Simulation summary

## monoclinic Cd₄SSe₃ (Cm, #8)
PBEsol results
volume: 27.2 Å³/atom